Relaxed structures from a DFT study of N2O adsorbed on Rh(111) precovered with 1.9 (Cp) per nm²

They can include metastable forms and reference structures, such as a clean host or a free molecule. Learned potentials proposed many of the starting structures, and made any amorphous part.

A slab (C15H15N2ORh100), relaxed in rev-vdW-DF2 with the first 50 atoms held:
133
Lattice="13.4753 0 0 -6.7377 11.67 0 0 0 22.5" pbc="T T F"
Rh 0 1.556 6
Rh 2.695 1.556 6
Rh 5.39 1.556 6
Rh 8.085 1.556 6
Rh 10.78 1.556 6
Rh -1.347 3.89 6
Rh 1.348 3.89 6
Rh 4.043 3.89 6
Rh 6.738 3.89 6
Rh 9.433 3.89 6
Rh -2.695 6.224 6
Rh 0 6.224 6
Rh 2.695 6.224 6
Rh 5.39 6.224 6
Rh 8.085 6.224 6
Rh -4.043 8.558 6
Rh -1.347 8.558 6
Rh 1.348 8.558 6
Rh 4.043 8.558 6
Rh 6.738 8.558 6
Rh -5.39 10.892 6
Rh -2.695 10.892 6
Rh 0 10.892 6
Rh 2.695 10.892 6
Rh 5.39 10.892 6
Rh 1.348 0.778 8.2
Rh 4.043 0.778 8.2
Rh 6.738 0.778 8.2
Rh 9.433 0.778 8.2
Rh 12.128 0.778 8.2
Rh 0 3.112 8.2
Rh 2.695 3.112 8.2
Rh 5.39 3.112 8.2
Rh 8.085 3.112 8.2
Rh 10.78 3.112 8.2
Rh -1.347 5.446 8.2
Rh 1.348 5.446 8.2
Rh 4.043 5.446 8.2
Rh 6.738 5.446 8.2
Rh 9.433 5.446 8.2
Rh -2.695 7.78 8.2
Rh 0 7.78 8.2
Rh 2.695 7.78 8.2
Rh 5.39 7.78 8.2
Rh 8.085 7.78 8.2
Rh -4.043 10.114 8.2
Rh -1.347 10.114 8.2
Rh 1.348 10.114 8.2
Rh 4.043 10.114 8.2
Rh 6.738 10.114 8.2
Rh 0.002 0.005 10.375
Rh 2.703 0 10.376
Rh 8.078 0.008 10.378
Rh 10.778 0.012 10.367
Rh 1.359 2.324 10.392
Rh 4.04 2.336 10.365
Rh 6.746 2.322 10.376
Rh 9.434 2.332 10.371
Rh 12.124 2.323 10.391
Rh -0.004 4.665 10.354
Rh 2.698 4.673 10.362
Rh 5.396 4.673 10.378
Rh 8.091 4.664 10.36
Rh 10.773 4.668 10.367
Rh -4.047 7.016 10.374
Rh -1.349 7.016 10.376
Rh 1.356 7.002 10.358
Rh 4.044 7.001 10.371
Rh 6.725 6.991 10.372
Rh -2.695 9.333 10.369
Rh -0.004 9.328 10.38
Rh 2.707 9.339 10.379
Rh 5.379 9.332 10.375
Rh 8.089 9.327 10.374
Rh -1.355 11.664 10.36
Rh 5.38 1.548 12.519
Rh -1.324 3.914 12.506
Rh 1.337 3.922 12.52
Rh 4.038 3.866 12.505
Rh 6.723 3.892 12.509
Rh -2.697 6.2 12.507
Rh 0.006 6.219 12.513
Rh 8.081 6.208 12.512
Rh 1.332 8.562 12.507
Rh 6.746 8.557 12.503
Rh -5.421 10.873 12.498
Rh 0.008 10.901 12.509
Rh 2.695 10.876 12.506
Rh 5.387 10.889 12.511
Rh -0.002 1.546 12.591
Rh 2.689 1.57 12.648
Rh 9.43 3.91 12.601
Rh 2.677 6.214 12.599
Rh -2.688 10.894 12.58
Rh 8.063 1.554 12.709
Rh 10.782 1.558 12.672
Rh 5.393 6.205 12.698
Rh -4.06 8.548 12.696
Rh -1.336 8.552 12.699
Rh 4.036 8.569 12.706
N 2.377 1.566 14.609
C 9.443 3.342 14.639
C 3.16 6.49 14.641
C -2.691 10.363 14.633
C 8.706 1.087 14.738
C 10.184 1.09 14.722
O 0.111 1.493 14.654
C 8.262 2.454 14.708
C 10.623 2.456 14.685
C 4.516 5.905 14.7
C 5.484 6.966 14.735
C 3.346 7.955 14.704
C -3.445 8.114 14.732
C -1.967 8.103 14.735
C 4.753 8.251 14.737
C -3.876 9.485 14.693
C -1.519 9.468 14.701
H 11.607 2.775 15.032
H 10.783 0.27 15.121
H 7.295 2.792 15.085
H 4.695 4.893 15.068
H 6.491 6.869 15.144
H -4.03 7.291 15.147
H -1.391 7.271 15.142
H 2.57 8.626 15.078
H 5.186 9.165 15.146
H -4.841 9.841 15.061
H -0.548 9.803 15.071
H -2.698 11.329 15.148
H 8.126 0.261 15.151
N 1.332 1.53 15.219
H 9.449 4.29 15.188
H 2.335 6.014 15.183

A slab (C15H15N2ORh100), relaxed in rev-vdW-DF2 with the first 50 atoms held:
133
Lattice="13.4753 0 0 -6.7377 11.67 0 0 0 22.5" pbc="T T F"
Rh 0 1.556 6
Rh 2.695 1.556 6
Rh 5.39 1.556 6
Rh 8.085 1.556 6
Rh 10.78 1.556 6
Rh -1.347 3.89 6
Rh 1.348 3.89 6
Rh 4.043 3.89 6
Rh 6.738 3.89 6
Rh 9.433 3.89 6
Rh -2.695 6.224 6
Rh 0 6.224 6
Rh 2.695 6.224 6
Rh 5.39 6.224 6
Rh 8.085 6.224 6
Rh -4.043 8.558 6
Rh -1.347 8.558 6
Rh 1.348 8.558 6
Rh 4.043 8.558 6
Rh 6.738 8.558 6
Rh -5.39 10.892 6
Rh -2.695 10.892 6
Rh 0 10.892 6
Rh 2.695 10.892 6
Rh 5.39 10.892 6
Rh 1.348 0.778 8.2
Rh 4.043 0.778 8.2
Rh 6.738 0.778 8.2
Rh 9.433 0.778 8.2
Rh 12.128 0.778 8.2
Rh 0 3.112 8.2
Rh 2.695 3.112 8.2
Rh 5.39 3.112 8.2
Rh 8.085 3.112 8.2
Rh 10.78 3.112 8.2
Rh -1.347 5.446 8.2
Rh 1.348 5.446 8.2
Rh 4.043 5.446 8.2
Rh 6.738 5.446 8.2
Rh 9.433 5.446 8.2
Rh -2.695 7.78 8.2
Rh 0 7.78 8.2
Rh 2.695 7.78 8.2
Rh 5.39 7.78 8.2
Rh 8.085 7.78 8.2
Rh -4.043 10.114 8.2
Rh -1.347 10.114 8.2
Rh 1.348 10.114 8.2
Rh 4.043 10.114 8.2
Rh 6.738 10.114 8.2
Rh 5.379 0.004 10.383
Rh 10.78 0.001 10.371
Rh 13.474 -0.001 10.367
Rh 1.345 2.336 10.37
Rh 4.04 2.349 10.368
Rh 6.74 2.341 10.379
Rh 9.445 2.325 10.367
Rh 12.115 2.34 10.391
Rh -2.69 4.67 10.37
Rh 0.007 4.658 10.39
Rh 2.702 4.661 10.381
Rh 5.39 4.665 10.372
Rh 8.078 4.657 10.379
Rh -1.349 7.009 10.359
Rh 1.353 7.001 10.354
Rh 4.048 7 10.364
Rh 6.73 6.997 10.361
Rh 9.423 7.01 10.376
Rh -5.38 9.326 10.371
Rh -2.699 9.338 10.37
Rh -0.009 9.336 10.358
Rh 5.392 9.343 10.363
Rh 2.693 9.351 10.379
Rh -4.031 11.666 10.374
Rh 1.352 11.662 10.373
Rh 0.018 1.545 12.501
Rh 5.383 1.542 12.507
Rh 2.687 1.556 12.513
Rh 8.074 1.567 12.502
Rh 9.429 3.894 12.51
Rh -2.705 6.207 12.503
Rh 2.664 6.245 12.504
Rh 8.09 6.23 12.51
Rh -0.001 6.264 12.514
Rh 4.036 8.533 12.508
Rh 6.726 8.55 12.514
Rh 1.334 8.554 12.518
Rh -5.411 10.899 12.504
Rh 0.009 10.898 12.506
Rh -1.365 3.911 12.596
Rh 1.32 3.894 12.64
Rh 5.388 6.246 12.605
Rh -1.34 8.555 12.593
Rh 5.399 10.869 12.593
Rh 10.784 1.556 12.677
Rh 4.027 3.892 12.663
Rh 6.744 3.89 12.707
Rh -4.058 8.543 12.697
Rh -2.696 10.907 12.707
Rh 2.68 10.878 12.708
N 1.012 3.896 14.61
O -1.255 4.034 14.648
C 5.386 5.669 14.64
C -1.819 8.829 14.637
C 4.907 11.119 14.634
C 9.343 0.02 14.74
C 11.518 0.918 14.682
C 10.127 1.272 14.729
C 4.596 3.433 14.718
C 6.073 3.398 14.734
C 4.187 4.809 14.68
C 6.548 4.755 14.711
C -3.172 8.237 14.695
C -4.147 9.293 14.735
C -2.014 10.294 14.704
C -3.422 10.581 14.739
C 3.527 10.587 14.705
H 12.316 1.572 15.034
H 3.209 5.15 15.023
H 9.754 2.213 15.136
H 3.978 2.626 15.116
H 6.633 2.555 15.141
H 7.518 5.071 15.098
H -3.345 7.223 15.061
H -5.154 9.19 15.142
H 3.303 9.589 15.085
H -1.243 10.967 15.082
H -3.861 11.493 15.147
H 1.595 11.634 15.147
N -0.033 3.959 15.218
H 5.4 6.617 15.19
H -0.993 8.357 15.18
H 5.714 10.622 15.183

A slab (C15H15N2ORh100), relaxed in rev-vdW-DF2 with the first 50 atoms held:
133
Lattice="13.4753 0 0 -6.7377 11.67 0 0 0 22.5" pbc="T T F"
Rh 0 1.556 6
Rh 2.695 1.556 6
Rh 5.39 1.556 6
Rh 8.085 1.556 6
Rh 10.78 1.556 6
Rh -1.347 3.89 6
Rh 1.348 3.89 6
Rh 4.043 3.89 6
Rh 6.738 3.89 6
Rh 9.433 3.89 6
Rh -2.695 6.224 6
Rh 0 6.224 6
Rh 2.695 6.224 6
Rh 5.39 6.224 6
Rh 8.085 6.224 6
Rh -4.043 8.558 6
Rh -1.347 8.558 6
Rh 1.348 8.558 6
Rh 4.043 8.558 6
Rh 6.738 8.558 6
Rh -5.39 10.892 6
Rh -2.695 10.892 6
Rh 0 10.892 6
Rh 2.695 10.892 6
Rh 5.39 10.892 6
Rh 1.348 0.778 8.2
Rh 4.043 0.778 8.2
Rh 6.738 0.778 8.2
Rh 9.433 0.778 8.2
Rh 12.128 0.778 8.2
Rh 0 3.112 8.2
Rh 2.695 3.112 8.2
Rh 5.39 3.112 8.2
Rh 8.085 3.112 8.2
Rh 10.78 3.112 8.2
Rh -1.347 5.446 8.2
Rh 1.348 5.446 8.2
Rh 4.043 5.446 8.2
Rh 6.738 5.446 8.2
Rh 9.433 5.446 8.2
Rh -2.695 7.78 8.2
Rh 0 7.78 8.2
Rh 2.695 7.78 8.2
Rh 5.39 7.78 8.2
Rh 8.085 7.78 8.2
Rh -4.043 10.114 8.2
Rh -1.347 10.114 8.2
Rh 1.348 10.114 8.2
Rh 4.043 10.114 8.2
Rh 6.738 10.114 8.2
Rh 2.694 -0.001 10.368
Rh 5.383 0 10.359
Rh 8.083 0.012 10.377
Rh 10.783 0.012 10.373
Rh 1.363 2.323 10.374
Rh 4.032 2.337 10.38
Rh 6.743 2.323 10.376
Rh 9.435 2.33 10.37
Rh 12.126 2.324 10.382
Rh -0.002 4.659 10.353
Rh 2.698 4.676 10.36
Rh 5.397 4.675 10.381
Rh 8.091 4.662 10.358
Rh 10.775 4.66 10.364
Rh -4.03 7.003 10.367
Rh -1.346 7.003 10.365
Rh 1.341 6.995 10.381
Rh 4.044 7 10.37
Rh 6.727 6.993 10.378
Rh -2.691 9.343 10.38
Rh -0.002 9.335 10.377
Rh 2.705 9.334 10.376
Rh 5.377 9.328 10.371
Rh 8.08 9.339 10.377
Rh -6.725 11.655 10.369
Rh -0.007 1.553 12.504
Rh 5.406 1.566 12.511
Rh -1.318 3.867 12.498
Rh 1.357 3.895 12.514
Rh 4.038 3.876 12.511
Rh 6.727 3.902 12.508
Rh 8.101 6.216 12.516
Rh -4.06 8.527 12.504
Rh 1.333 8.58 12.506
Rh 6.746 8.562 12.507
Rh -0.005 10.9 12.515
Rh 2.694 10.877 12.505
Rh 5.39 10.888 12.509
Rh 9.43 3.9 12.585
Rh -2.7 6.229 12.6
Rh -0.006 6.206 12.594
Rh 2.673 6.216 12.59
Rh -1.342 8.591 12.587
Rh -2.69 10.897 12.573
Rh 10.795 1.549 12.7
Rh 2.699 1.57 12.71
Rh 8.072 1.555 12.709
Rh 5.395 6.211 12.701
Rh 4.034 8.571 12.7
Rh -5.399 10.874 12.699
N -1.371 6.139 14.21
C 9.463 3.368 14.633
C 3.137 6.503 14.635
O -1.342 8.337 14.636
C -3.143 11.131 14.627
C 3.418 0.925 14.701
C 8.697 1.12 14.743
C 10.176 1.105 14.737
C 2.014 1.231 14.745
C 8.274 2.493 14.703
C 10.633 2.468 14.695
C 4.491 5.915 14.698
C 5.465 6.971 14.736
C 3.327 7.968 14.697
C 4.735 8.257 14.735
C -4.501 10.554 14.689
C -5.464 11.621 14.74
N -1.339 7.083 15.045
H 4.201 1.589 15.069
H 7.31 2.848 15.071
H 11.604 2.806 15.063
H 4.669 4.904 15.066
H 6.47 6.872 15.149
H 2.549 8.637 15.07
H 5.169 9.169 15.148
H -4.682 9.541 15.055
H -2.315 10.632 15.143
H 8.107 0.302 15.158
H 10.748 0.273 15.151
H 1.592 2.147 15.162
H 9.482 4.326 15.163
H 2.304 6.037 15.174
H -6.468 11.531 15.158

A slab (C15H15N2ORh100), relaxed in rev-vdW-DF2 with the first 50 atoms held:
133
Lattice="13.4753 0 0 -6.7377 11.67 0 0 0 22.5" pbc="T T F"
Rh 0 1.556 6
Rh 2.695 1.556 6
Rh 5.39 1.556 6
Rh 8.085 1.556 6
Rh 10.78 1.556 6
Rh -1.347 3.89 6
Rh 1.348 3.89 6
Rh 4.043 3.89 6
Rh 6.738 3.89 6
Rh 9.433 3.89 6
Rh -2.695 6.224 6
Rh 0 6.224 6
Rh 2.695 6.224 6
Rh 5.39 6.224 6
Rh 8.085 6.224 6
Rh -4.043 8.558 6
Rh -1.347 8.558 6
Rh 1.348 8.558 6
Rh 4.043 8.558 6
Rh 6.738 8.558 6
Rh -5.39 10.892 6
Rh -2.695 10.892 6
Rh 0 10.892 6
Rh 2.695 10.892 6
Rh 5.39 10.892 6
Rh 1.348 0.778 8.2
Rh 4.043 0.778 8.2
Rh 6.738 0.778 8.2
Rh 9.433 0.778 8.2
Rh 12.128 0.778 8.2
Rh 0 3.112 8.2
Rh 2.695 3.112 8.2
Rh 5.39 3.112 8.2
Rh 8.085 3.112 8.2
Rh 10.78 3.112 8.2
Rh -1.347 5.446 8.2
Rh 1.348 5.446 8.2
Rh 4.043 5.446 8.2
Rh 6.738 5.446 8.2
Rh 9.433 5.446 8.2
Rh -2.695 7.78 8.2
Rh 0 7.78 8.2
Rh 2.695 7.78 8.2
Rh 5.39 7.78 8.2
Rh 8.085 7.78 8.2
Rh -4.043 10.114 8.2
Rh -1.347 10.114 8.2
Rh 1.348 10.114 8.2
Rh 4.043 10.114 8.2
Rh 6.738 10.114 8.2
Rh 5.394 0 10.35
Rh -0.004 0.014 10.365
Rh 2.693 0.008 10.364
Rh 8.087 0.016 10.368
Rh 10.778 0.008 10.371
Rh 1.358 2.334 10.389
Rh 4.044 2.343 10.366
Rh 6.751 2.338 10.379
Rh 9.436 2.335 10.372
Rh 12.126 2.328 10.391
Rh -0.007 4.673 10.375
Rh 2.694 4.679 10.36
Rh 5.397 4.675 10.367
Rh 8.09 4.673 10.391
Rh 10.771 4.66 10.36
Rh -1.34 6.987 10.372
Rh 1.346 7.003 10.372
Rh 4.041 6.995 10.379
Rh 6.736 7 10.375
Rh 9.418 6.989 10.373
Rh -2.698 9.325 10.362
Rh 0.017 9.329 10.37
Rh 2.686 9.335 10.384
Rh 5.395 9.327 10.372
Rh 8.069 9.333 10.368
Rh 5.371 1.538 12.52
Rh -1.343 3.904 12.503
Rh 1.344 3.895 12.505
Rh 4.036 3.891 12.517
Rh 6.705 3.872 12.502
Rh -2.702 6.218 12.511
Rh -4.02 8.577 12.503
Rh -1.377 8.578 12.506
Rh 4.038 8.592 12.498
Rh -5.39 10.884 12.502
Rh -2.692 10.889 12.518
Rh -0.023 10.899 12.512
Rh 2.684 10.88 12.506
Rh 5.399 10.892 12.507
Rh 0.002 1.545 12.59
Rh 2.698 1.56 12.649
Rh 9.437 3.893 12.6
Rh 2.692 6.215 12.596
Rh 5.376 6.218 12.604
Rh 8.06 1.546 12.707
Rh 10.785 1.546 12.666
Rh -0.027 6.215 12.69
Rh 8.088 6.224 12.696
Rh 1.341 8.573 12.706
Rh 6.731 8.582 12.691
N 2.382 1.552 14.605
C 9.449 3.303 14.639
C 2.181 6.48 14.636
C 5.863 6.561 14.639
C 8.738 1.037 14.727
C 10.215 1.057 14.71
O 0.114 1.551 14.652
C 8.276 2.398 14.709
C 10.637 2.429 14.679
C 0.823 5.899 14.692
C 7.215 5.972 14.697
C -0.143 6.964 14.725
C 8.192 7.025 14.725
C 1.998 7.948 14.703
C 6.059 8.027 14.694
C 0.592 8.246 14.731
C 7.468 8.313 14.722
H 11.618 2.757 15.027
H 8.166 0.203 15.135
H 10.826 0.242 15.101
H 7.307 2.708 15.104
H 0.638 4.888 15.062
H 7.381 4.97 15.088
H -1.153 6.871 15.126
H 9.2 6.928 15.132
H 2.768 8.616 15.093
H 5.297 8.709 15.073
H 0.157 9.16 15.14
H 7.906 9.231 15.117
N 1.341 1.558 15.217
H 9.46 4.239 15.207
H 2.983 5.999 15.204
H 5.056 6.094 15.213

A slab (C15H15N2ORh100), relaxed in rev-vdW-DF2 with the first 50 atoms held:
133
Lattice="13.4753 0 0 -6.7377 11.67 0 0 0 22.5" pbc="T T F"
Rh 0 1.556 6
Rh 2.695 1.556 6
Rh 5.39 1.556 6
Rh 8.085 1.556 6
Rh 10.78 1.556 6
Rh -1.347 3.89 6
Rh 1.348 3.89 6
Rh 4.043 3.89 6
Rh 6.738 3.89 6
Rh 9.433 3.89 6
Rh -2.695 6.224 6
Rh 0 6.224 6
Rh 2.695 6.224 6
Rh 5.39 6.224 6
Rh 8.085 6.224 6
Rh -4.043 8.558 6
Rh -1.347 8.558 6
Rh 1.348 8.558 6
Rh 4.043 8.558 6
Rh 6.738 8.558 6
Rh -5.39 10.892 6
Rh -2.695 10.892 6
Rh 0 10.892 6
Rh 2.695 10.892 6
Rh 5.39 10.892 6
Rh 1.348 0.778 8.2
Rh 4.043 0.778 8.2
Rh 6.738 0.778 8.2
Rh 9.433 0.778 8.2
Rh 12.128 0.778 8.2
Rh 0 3.112 8.2
Rh 2.695 3.112 8.2
Rh 5.39 3.112 8.2
Rh 8.085 3.112 8.2
Rh 10.78 3.112 8.2
Rh -1.347 5.446 8.2
Rh 1.348 5.446 8.2
Rh 4.043 5.446 8.2
Rh 6.738 5.446 8.2
Rh 9.433 5.446 8.2
Rh -2.695 7.78 8.2
Rh 0 7.78 8.2
Rh 2.695 7.78 8.2
Rh 5.39 7.78 8.2
Rh 8.085 7.78 8.2
Rh -4.043 10.114 8.2
Rh -1.347 10.114 8.2
Rh 1.348 10.114 8.2
Rh 4.043 10.114 8.2
Rh 6.738 10.114 8.2
Rh 5.381 0.002 10.38
Rh 10.779 -0.001 10.373
Rh 1.345 2.327 10.356
Rh 4.045 2.347 10.37
Rh 6.742 2.341 10.381
Rh 9.443 2.325 10.367
Rh 12.113 2.324 10.375
Rh -2.698 4.674 10.354
Rh 0.001 4.667 10.354
Rh 2.712 4.66 10.373
Rh 5.394 4.666 10.373
Rh 8.076 4.658 10.379
Rh -1.348 7.018 10.374
Rh 1.356 7.002 10.356
Rh 4.053 7.005 10.367
Rh 6.733 6.999 10.366
Rh 9.426 7.008 10.369
Rh -5.384 9.332 10.365
Rh -2.695 9.337 10.373
Rh -0.012 9.333 10.368
Rh 2.692 9.349 10.379
Rh 5.391 9.342 10.367
Rh -4.027 11.665 10.375
Rh 1.352 11.66 10.377
Rh 6.736 11.661 10.37
Rh 5.385 1.545 12.506
Rh 0.021 1.578 12.509
Rh 2.679 1.565 12.518
Rh 8.077 1.565 12.502
Rh -1.343 3.905 12.525
Rh 1.335 3.888 12.524
Rh 9.451 3.899 12.515
Rh -2.69 6.194 12.513
Rh 0.008 6.214 12.521
Rh 2.667 6.232 12.509
Rh 8.105 6.235 12.514
Rh 1.343 8.537 12.516
Rh 4.039 8.533 12.512
Rh 6.738 8.56 12.521
Rh -5.408 10.905 12.511
Rh 0.011 10.895 12.503
Rh 5.39 6.245 12.605
Rh -4.06 8.547 12.604
Rh 5.406 10.887 12.6
Rh 10.791 1.574 12.7
Rh 4.024 3.89 12.704
Rh 6.756 3.891 12.697
Rh -1.341 8.54 12.695
Rh -2.703 10.908 12.702
Rh 2.686 10.874 12.701
C 5.399 5.672 14.641
C -3.562 8.828 14.64
C 4.913 11.177 14.638
C 11.458 0.972 14.699
C 10.051 1.263 14.732
C 4.663 3.416 14.735
C 6.141 3.418 14.731
C 4.219 4.784 14.704
C 6.581 4.786 14.698
C -2.201 8.254 14.7
C -1.241 9.323 14.731
C -3.389 10.294 14.701
C -1.984 10.6 14.732
C 3.557 10.589 14.697
C 2.585 11.648 14.732
H 12.228 1.648 15.074
H 9.622 2.182 15.135
H 4.088 2.581 15.139
H 6.725 2.59 15.137
H 3.252 5.126 15.075
H 7.55 5.128 15.067
H -2.006 7.245 15.069
H -0.231 9.23 15.133
H 3.376 9.578 15.068
H -4.169 10.961 15.073
H -1.562 11.52 15.143
H 1.577 11.549 15.14
H 5.4 6.622 15.188
H -4.383 8.351 15.187
H 5.737 10.71 15.19
N 1.002 3.752 15.932
N 1.339 2.673 16.044
O 1.694 1.539 16.132

A slab (C15H15N2ORh100), relaxed in rev-vdW-DF2 with the first 50 atoms held:
133
Lattice="13.4753 0 0 -6.7377 11.67 0 0 0 25" pbc="T T F"
Rh 0 1.556 6
Rh 2.695 1.556 6
Rh 5.39 1.556 6
Rh 8.085 1.556 6
Rh 10.78 1.556 6
Rh -1.347 3.89 6
Rh 1.348 3.89 6
Rh 4.043 3.89 6
Rh 6.738 3.89 6
Rh 9.433 3.89 6
Rh -2.695 6.224 6
Rh 0 6.224 6
Rh 2.695 6.224 6
Rh 5.39 6.224 6
Rh 8.085 6.224 6
Rh -4.043 8.558 6
Rh -1.347 8.558 6
Rh 1.348 8.558 6
Rh 4.043 8.558 6
Rh 6.738 8.558 6
Rh -5.39 10.892 6
Rh -2.695 10.892 6
Rh 0 10.892 6
Rh 2.695 10.892 6
Rh 5.39 10.892 6
Rh 1.348 0.778 8.2
Rh 4.043 0.778 8.2
Rh 6.738 0.778 8.2
Rh 9.433 0.778 8.2
Rh 12.128 0.778 8.2
Rh 0 3.112 8.2
Rh 2.695 3.112 8.2
Rh 5.39 3.112 8.2
Rh 8.085 3.112 8.2
Rh 10.78 3.112 8.2
Rh -1.347 5.446 8.2
Rh 1.348 5.446 8.2
Rh 4.043 5.446 8.2
Rh 6.738 5.446 8.2
Rh 9.433 5.446 8.2
Rh -2.695 7.78 8.2
Rh 0 7.78 8.2
Rh 2.695 7.78 8.2
Rh 5.39 7.78 8.2
Rh 8.085 7.78 8.2
Rh -4.043 10.114 8.2
Rh -1.347 10.114 8.2
Rh 1.348 10.114 8.2
Rh 4.043 10.114 8.2
Rh 6.738 10.114 8.2
Rh 4.047 6.998 10.347
Rh 2.687 0.002 10.396
Rh 5.379 0.011 10.381
Rh 8.082 0.007 10.35
Rh 10.79 0.006 10.364
Rh -1.342 2.345 10.378
Rh 1.358 2.328 10.362
Rh 4.042 2.331 10.375
Rh 6.723 2.33 10.369
Rh 9.429 2.352 10.374
Rh -2.694 4.668 10.375
Rh -0.007 4.656 10.383
Rh 2.708 4.657 10.374
Rh 5.384 4.661 10.373
Rh 8.092 4.663 10.381
Rh -4.037 7.004 10.382
Rh -1.361 6.996 10.366
Rh 1.339 6.993 10.358
Rh 6.745 7.009 10.378
Rh -5.388 9.336 10.378
Rh -2.709 9.339 10.369
Rh -0.01 9.334 10.358
Rh 2.698 9.335 10.352
Rh 5.408 9.328 10.369
Rh -6.718 11.664 10.373
Rh 8.085 1.53 12.514
Rh 10.773 1.521 12.508
Rh 0.009 1.56 12.511
Rh 1.339 3.904 12.508
Rh 6.749 3.894 12.506
Rh 0.029 6.249 12.513
Rh 2.695 6.247 12.521
Rh 5.364 6.239 12.516
Rh 8.055 6.206 12.501
Rh -1.336 8.561 12.526
Rh 1.347 8.564 12.528
Rh 4.018 8.554 12.515
Rh -2.667 10.876 12.504
Rh 0.019 10.88 12.525
Rh 2.69 10.885 12.522
Rh 5.358 10.903 12.506
Rh 2.686 1.57 12.608
Rh -2.681 6.233 12.605
Rh -4.034 8.554 12.603
Rh 5.405 1.545 12.702
Rh -1.327 3.883 12.694
Rh 4.04 3.921 12.697
Rh 9.419 3.88 12.703
Rh 6.711 8.54 12.692
Rh -5.397 10.9 12.703
C 3.196 1.874 14.645
C -2.667 5.648 14.643
C -4.571 8.804 14.64
C 4.56 1.297 14.705
C 5.521 2.366 14.727
C 3.376 3.34 14.701
C -1.941 3.387 14.725
C 10.057 3.394 14.726
C 4.781 3.644 14.725
C -1.491 4.752 14.7
C 9.623 4.765 14.703
C 7.539 8.237 14.694
C 6.583 9.31 14.725
C -4.743 10.269 14.701
C 7.33 10.583 14.73
H 4.767 0.297 15.092
H 6.531 2.275 15.129
H -1.363 2.551 15.12
H 9.475 2.564 15.131
H 2.6 4.011 15.074
H 5.205 4.568 15.12
H -0.521 5.088 15.071
H 8.66 5.105 15.088
H 7.334 7.232 15.068
H 5.568 9.226 15.116
H -3.96 10.915 15.096
H -6.57 11.503 15.136
H 2.379 1.419 15.216
H -2.652 6.585 15.208
H -3.761 8.344 15.213
O -1.59 8.942 16.709
N -0.533 8.419 16.875
N 0.472 7.918 17.04

A slab (C15H15N2ORh100), relaxed in rev-vdW-DF2 with the first 50 atoms held:
133
Lattice="13.4753 0 0 -6.7377 11.67 0 0 0 25" pbc="T T F"
Rh 0 1.556 6
Rh 2.695 1.556 6
Rh 5.39 1.556 6
Rh 8.085 1.556 6
Rh 10.78 1.556 6
Rh -1.347 3.89 6
Rh 1.348 3.89 6
Rh 4.043 3.89 6
Rh 6.738 3.89 6
Rh 9.433 3.89 6
Rh -2.695 6.224 6
Rh 0 6.224 6
Rh 2.695 6.224 6
Rh 5.39 6.224 6
Rh 8.085 6.224 6
Rh -4.043 8.558 6
Rh -1.347 8.558 6
Rh 1.348 8.558 6
Rh 4.043 8.558 6
Rh 6.738 8.558 6
Rh -5.39 10.892 6
Rh -2.695 10.892 6
Rh 0 10.892 6
Rh 2.695 10.892 6
Rh 5.39 10.892 6
Rh 1.348 0.778 8.2
Rh 4.043 0.778 8.2
Rh 6.738 0.778 8.2
Rh 9.433 0.778 8.2
Rh 12.128 0.778 8.2
Rh 0 3.112 8.2
Rh 2.695 3.112 8.2
Rh 5.39 3.112 8.2
Rh 8.085 3.112 8.2
Rh 10.78 3.112 8.2
Rh -1.347 5.446 8.2
Rh 1.348 5.446 8.2
Rh 4.043 5.446 8.2
Rh 6.738 5.446 8.2
Rh 9.433 5.446 8.2
Rh -2.695 7.78 8.2
Rh 0 7.78 8.2
Rh 2.695 7.78 8.2
Rh 5.39 7.78 8.2
Rh 8.085 7.78 8.2
Rh -4.043 10.114 8.2
Rh -1.347 10.114 8.2
Rh 1.348 10.114 8.2
Rh 4.043 10.114 8.2
Rh 6.738 10.114 8.2
Rh -1.352 2.34 10.35
Rh -5.385 9.333 10.345
Rh 0.004 0 10.351
Rh 5.394 0.002 10.38
Rh 8.069 0.004 10.37
Rh 1.359 2.338 10.361
Rh 4.062 2.327 10.373
Rh 6.73 2.338 10.399
Rh 9.42 2.344 10.379
Rh -0.001 4.679 10.365
Rh 2.702 4.678 10.379
Rh 5.401 4.665 10.362
Rh 8.084 4.666 10.376
Rh 10.766 4.668 10.371
Rh -1.344 7.004 10.372
Rh 1.35 7.001 10.375
Rh 4.034 6.993 10.381
Rh 6.75 6.991 10.374
Rh 9.427 6.996 10.374
Rh -2.685 9.343 10.38
Rh 0.009 9.339 10.395
Rh 2.673 9.327 10.378
Rh 5.379 9.326 10.358
Rh -4.021 11.662 10.372
Rh 4.03 11.667 10.356
Rh 8.117 1.545 12.509
Rh 10.8 1.548 12.525
Rh -0.004 1.551 12.521
Rh 2.665 1.565 12.508
Rh -1.34 3.869 12.515
Rh 1.342 3.852 12.513
Rh 4.049 3.897 12.513
Rh -2.679 6.234 12.511
Rh 5.38 6.241 12.508
Rh -1.379 8.541 12.506
Rh -4.069 8.58 12.518
Rh 4.068 8.586 12.511
Rh 6.735 8.586 12.52
Rh -5.414 10.889 12.516
Rh 2.705 10.905 12.525
Rh 5.388 10.902 12.527
Rh 6.73 3.913 12.609
Rh -0.016 6.2 12.602
Rh 0.007 10.899 12.606
Rh 5.387 1.574 12.705
Rh 9.452 3.883 12.696
Rh 2.708 6.202 12.692
Rh 8.083 6.266 12.696
Rh 1.351 8.56 12.705
Rh -2.722 10.88 12.704
C 7.242 4.229 14.644
C 0.496 6.431 14.638
C -0.524 11.161 14.646
C 3.894 0.008 14.735
C 6.048 0.957 14.706
C 4.648 1.278 14.736
C 8.602 3.644 14.699
C 9.57 4.705 14.723
C 7.432 5.694 14.704
C 1.861 5.866 14.695
C 8.838 5.987 14.724
C 2.813 6.939 14.734
C 0.665 7.896 14.702
C 2.066 8.213 14.738
C -1.895 10.6 14.705
H 6.833 1.603 15.095
H 4.228 2.203 15.135
H 8.806 2.645 15.083
H 10.58 4.603 15.123
H 2.058 4.854 15.053
H 6.663 6.37 15.08
H 3.826 6.858 15.132
H 9.27 6.91 15.113
H -0.119 8.543 15.09
H -2.112 9.599 15.084
H -3.859 11.6 15.125
H 6.424 3.776 15.216
H -0.317 5.949 15.191
H 2.489 9.127 15.155
H 0.287 10.695 15.218
O 9.689 1.175 16.798
N 9.917 0.016 16.947
N 3.395 10.582 17.098
